bulk Ge (Fd-3m) containing Zn_Ge defects at a site fraction of 0.781% (3.4×10²⁰ cm⁻³) (neutral dopants in a periodic supercell, undoped r2SCAN lattice parameters, without SOC, CBM taken at L) was studied in LAK on r2SCAN geometries (remark: not checked against measurements), where its height of the zone-center valley above the bottom of the conduction band in the pure host equals 0.032 eV, its conduction valley shift (EΓ − Ec)_doped − (EΓ − Ec)_undoped equals 0.000 eV, its CBM-referenced energy of the pristine host's conduction valley at 0.81 of the Γ→X path equals 0.301 eV and its doping-induced change in the Δ-valley energy (k = 0.81 ΓX) relative to the conduction band edge equals 0.000 eV. a polar Pca2_1 HfO₂(111) slab between the (0001) faces of two ruthenium electrodes shorted together (6 cation planes thick, hcp Ru strained to fit the film, abrupt single-domain model, polarization counted from cubic fluorite, with 1/2 O added and 1/2 H added for each outermost cation at its top interface, polarized away from the top interface, at the interface that the polarization points away from) was studied in r2SCAN+rVV10 (remark: not checked against measurements), where its maximum O–cation rumpling at the film's termination (positive for O outward) equals 2.14 Å. an extra Mo atom in amorphous As2Se3 (charge +2, Fermi level at mid-gap, mean over cells' lowest sites) was studied in r²SCAN (remark: not checked against measurements; a learned potential made the glass; the guest binds to a flaw of the glass in some cells), where its dissolution energy relative to bulk Mo equals 0.29 eV and its incorporation energy relative to an isolated Mo atom equals -5.33 eV. Within r2SCAN ΔSCF on r2SCAN+rVV10 geometries, a surface O atom (bonded to 2 La, and to Al of the adsorbate; 0.1 Å below the adsorbate-free surface's top heavy atom; one of 2 alike) beside the adsorbed product of the step O-H* + O-AlMeCl* → (O)2AlCl* + CH4 (earlier: AlMe2Cl monomer binds at O-H and loses Me as CH4) on hydroxylated (0001) surface of hexagonal La₂O₃ with 10.0 OH groups per nm² (0.83 nm⁻² coverage) (remark: its lab check passed, but had no case like this; one of several forms of this termination; the surface is metastable, as it has a lower form; the product may have lower forms; a little less sure, as it converged slowly) is found to have an EB(O 1s) (adsorbate-free surface E_vac = 0, calibrated to one experimental line) of 532.50 eV. Within r²SCAN, a Ga atom (bonded to 4 O; to 5 O without the defect; 2.30 Å from the defect) at an O vacancy with one H 2.3 Å away (charge -1; as H on metal; the missing O was bonded to 1 In and 3 Ga; the metals nearest to the vacant site are Ga at 1.6 Å, Ga at 1.7 Å, Ga at 2.3 Å, In at 2.7 Å and Ga at 3.3 Å) in indium gallium oxide (amorphous, 1 In per 2 Ga) (remark: such values missed their lab check; a learned potential made the glass; metals trap two of the electrons, and in HSE06 such forms are almost never as stable as charge +1) is found to have a ⁷¹Ga quadrupole coupling constant (C_Q) of 30.9 MHz and an EFG asymmetry parameter η of 0.57. Within RPBE//r2SCAN+rVV10, the removal of one surface atom as SrBr2(g) on initially bare TiO₂-terminated tetragonal SrTiO₃(001) surface with 2 Br in place of each of 2.5 O per nm² (1.21 nm² slab cell) (remark: not checked against measurements; a rebuilt layer, which a real surface needn't reach; an upper bound) is found to have an energy required for removal at the least strongly held site found, any ligands being taken from the surface of 1.51 eV. Within r²SCAN, Sr on Ge's site in diamond-cubic Ge in Fd-3m (charge -2, Sr relaxed off the site, like an interstitial beside a vacancy) (remark: rough, as an atom is too loosely held to be harmonic) is found to have an on-site force constant of Sr along the softest direction of 3.4 eV/Å², a middle eigenvalue of the on-site force-constant matrix of Sr of 3.4 eV/Å² and a largest eigenvalue of the on-site force-constant matrix of Sr of 11.0 eV/Å². Fluorine replacing oxygen adjacent to gallium replacing aluminum in θ-aluminum(III) oxide (spin-1/2 complex with net charge 0 and nearly Cs symmetry, on the aluminum and oxygen sites with 4 O and 3 Al neighbors at mean distances of 1.77 and 1.83 Å respectively) was studied in HSE06 (remark: this charge is never the stable one), where its total net spin on aluminum atoms equals 0.06 electrons, its total net spin on fluorine atoms equals 0.12 electrons, its total net spin on gallium atoms equals 0.45 electrons and its total net spin on oxygen atoms equals 0.36 electrons. Within r²SCAN, an In atom (bonded to 5 O; 3.74 Å from the defect) at interstitial H (charge +1; as a hydroxyl; nearest metals Ga at 2.3 Å, Ga at 2.5 Å, In at 2.7 Å, In at 2.8 Å and Ga at 3.3 Å) in amorphous In-Ga oxide (In:Ga = 1:1) (remark: such values missed their lab check, which had only other elements; a learned potential made the glass; includes a lasting rearrangement of the glass; the sign means little, as η is near 1) is found to have a ¹¹⁵In quadrupolar coupling constant C_Q of 128 MHz and an EFG asymmetry parameter η of 0.94. Within PBEsol on HSE06 geometries, aluminum replacing hafnium adjacent to nitrogen replacing oxygen in ordered Hf₀.₅Zr₀.₅O₂ in Pc, monoclinic (polar orthorhombic phase, Hf and Zr in alternate (001) planes, charge +1, spin 1/2, on the O site with 2 Hf and 1 Zr at a mean 2.11 Å, about C1 symmetry, nucleus: Zr with 7 O at 2.04 to 2.30 Å, 3.08 Å from the atom with the most spin) (remark: the isotropic part is numerically unsure by about 3 MHz; the isotropic part lacks core polarization) is found to have a ⁹¹Zr Fermi contact term A_iso of -22.1 MHz. Within HSE06, hafnium replacing aluminum adjacent to a nitrogen vacancy defect in wurtzite aluminium nitride in P6₃mc, hexagonal (total spin moment of 2 μB in the 0 charge state and 1 μB in the -1 charge state) is found to have a generalized coordinate change ΔQ, charge states 0/-1 of 1.26 amu^½ Å and a maximum ionic displacement between the 0 and -1 charge states of 0.10 Å. Within harmonic transition-state theory on rev-vdW-DF2, the reaction SiH2N(CH3)2* → N(CH3)2* + SiH2* on Si/Ti-terminated Ti5Si3(0001) (remark: this method missed its lab check on barriers; the program warned about an electronic state) is found to have a log10 of the forward rate constant in s⁻¹ at 200 °C of 1.1, a log10 of the forward rate constant in s⁻¹ at 300 °C of 3.3, a log10 of the forward rate constant in s⁻¹ at 400 °C of 4.8 and a base-10 logarithm of the per-site reverse rate constant in s⁻¹ at 300 °C and unit coverages of 3.6. Within r2SCAN-D4/SMD//B3LYP-D4, the breaking of the Si–N bond of Si(NH₂)₂-NH by a water molecule with the aid of H₃PO₄ in aqueous medium (silicon nitride modeled as the ring cluster Si(NH₂)₂NH(SiH₂NH)) (microsolvated by 3 extra waters, 1 mol/L etchant, associative route) (remark: this method missed its lab check; ωB97M-V's Si-N barriers are far below those from measured etch rates) is found to have an overall free-energy barrier ΔG‡ (25 °C, largest climb from the reactants or any earlier minimum) of 11.6 kJ mol⁻¹ and a lg(k/s⁻¹) per bond from Eyring theory at 25 °C and c(etchant) = 1 mol/L of 10.8. Within r2SCAN on r2SCAN+rVV10 geometries, a substrate-free film of 6 cation layers cut parallel to (100) from crystalline TiO₂ of the α-PbO₂ structure type (Pbcn) (3 adsorbed H₂O per face per 27 Å² surface unit cell, indices based on a 4.5 × 5.5 × 4.9 Å unit cell) (remark: not checked against measurements; these methods wrongly put other TiO2 phases below rutile) is found to have a ΔE vs. bulk rutile (P42/mnm) + free H₂O at 0 K of -127.6 meV per cation and a total energy of the uncleaved crystal relative to that of bulk rutile (space group P42/mnm) of -19.5 meV per cation. Within ωB97M-V//r2SCAN+rVV10, the etch step *HfBr + HBr(g) → *HfBr-Br + H (on 1 O), where Br is shared with Hf (HBr splitting its H-Br bond; once the site has reacted with 1 HBr) on clean m-HfO₂(001) (1.06 nm² slab cell) (remark: not checked against measurements; the surface is metastable, as it has a lower form) is found to have an adsorption energy of the reactant in the initial state, negative when bound of -0.55 eV and an energy of reaction, separated reactants to product of -1.27 eV. Within r²SCAN, an In atom (bonded to 5 O; 3.15 Å from the defect) at interstitial H (charge -1; as a hydroxyl; nearest metals Ga at 2.4 Å, In at 2.6 Å, Ga at 2.6 Å, Ga at 2.9 Å and In at 3.2 Å) in indium gallium oxide (amorphous, 1 In per 5 Ga) (remark: such values missed their lab check, which had only other elements; a learned potential made the glass; metals trap two of the electrons, and in HSE06 such forms are almost never as stable as charge +1; includes a lasting rearrangement of the glass) is found to have a ¹¹⁵In quadrupolar coupling constant C_Q of 313 MHz and an EFG asymmetry parameter η of 0.37. the reaction HfCp2Cl2* → HfCpCl2* + (Cp)* on Si-terminated HfSi(210) (axes b < c < a) was studied in optB88-vdW//rev-vdW-DF2 (remark: the same calculation in rev-vdW-DF2 missed its lab check; DFT didn't follow the whole path), where its intrinsic activation energy of the surface step, from the adsorbed reactant equals 0.89 eV and its saddle-point energy with respect to the gaseous reactant equals -1.18 eV. Within r2SCAN+rVV10, the band of the antisymmetric deformation of CH3 bonded to N (12 modes per cell) at the reacting site after the step Hf-O-H* + Hf(NMe2)4 → Hf-O-Hf(NMe2)3* + HNMe2 (earlier: HfCl4 binds at O-H and loses Cl as HCl, then H2O replaces the grafted group's Cl with OH, releasing HCl (three times)) on α-cristobalite SiO₂(101) with a single-silanol density of 4.9 nm⁻² (1.6 nm² per periodic cell) (remark: not checked against measurements; the product may have lower forms) is found to have an infrared intensity per cell for polarization perpendicular to the surface of 28 km/mol. Within r2SCAN+rVV10, a substrate-free ZrO₂ film 5 cation layers thick, cut parallel to the (111) plane of the cubic Fm-3m crystal (2 O replaced by 2 F apiece on each surface per 45 Å² cell) (remark: not checked against measurements; the film left that phase as it relaxed, and what it became depends on the search) is found to have a mean cation–anion bond length in cation layer 1 (numbered from the surface, average of the two faces) of 2.087 Å, a mean cation–anion bond length in cation layer 2 (numbered from the surface, average of the two faces) of 2.134 Å and a mean cation–anion bond length in cation layer 3 (numbered from the surface, average of the two faces) of 2.139 Å. An ordered monolayer of the alcohol C18H38O (R-OH → RO* + ½ H2, R = octadecyl) on clean Al(111) was studied in r2SCAN+rVV10 on rev-vdW-DF2 geometries (remark: this kind of calculation missed its lab check), where its grafting density σ with minimum energy per molecule (σ = 3.63, 4.15 or 4.84) equals 3.63 molecules/nm². Within r2SCAN+rVV10, a shorted capacitor of polar (Pca21) Hf0.5Zr0.5O2 (001) between W(110) electrodes (8 cation planes thick, ordered alloy, bcc W strained to fit the film, abrupt single-domain model, polarization counted from cubic fluorite, with Mo in place of the metal of the electrode's first plane at its top interface, polarized away from the top interface, planes counted from the interface that the polarization points away from) (remark: not checked against measurements) is found to have an out-of-plane polar cation–anion displacement δz in cation plane 2 of 0.29 Å, an out-of-plane polar cation–anion displacement δz in cation plane 3 of 0.30 Å, an out-of-plane polar cation–anion displacement δz in cation plane 4 of 0.31 Å, an out-of-plane polar cation–anion displacement δz in cation plane 5 of 0.31 Å, an out-of-plane polar cation–anion displacement δz in cation plane 6 of 0.31 Å and an out-of-plane polar cation–anion displacement δz in cation plane 7 of 0.31 Å. Within r²SCAN, Cl migration by the interstitial mechanism in V in Im-3m (at the highest saddle for diffusion in three dimensions, Cl next to 8 V) (remark: run without spin, though r2SCAN would give the crystal moments) is found to have a shortest chlorine-vanadium distance of 2.17 Å, a Cl offset from the nearest ideal V position of 1.67 Å and a Cl hop length of 1.49 Å. N₂H₄* → NH₂NH* + H* on acac-precovered Ir(111) (3.1 acac/nm²) (1.61 nm² cell, acac: acetylacetonate) was studied in r2SCAN+rVV10//rev-vdW-DF2 (remark: the same calculation in rev-vdW-DF2 missed its lab check on clean surfaces' barriers; the layer rearranges into a higher form than its reference, and a lower one may exist; the layer has a lower arrangement that the search missed; the barrier may be too high, as the path starts above the reactants' lowest state; the search may have missed a lower arrangement of the layer), where its intrinsic activation energy of the surface step, from the adsorbed reactant equals 0.96 eV. Within PBEsol on HSE06 geometries, chlorine replacing carbon adjacent to a fluorine interstitial in 4H-carborundum (4H polytype, charge -1, spin 1/2, on the hexagonal site of C, about C1 symmetry, nucleus: C with 4 Si at 1.88 to 1.90 Å, 4.4 Å from the atom with the most spin) is found to have an isotropic ¹³C hyperfine coupling constant of 14.8 MHz, a ¹³C anisotropic hyperfine parameter b (A∥ = a + 2b) of 1.43 MHz and a Voronoi atomic spin population ρ of 0.014 electrons.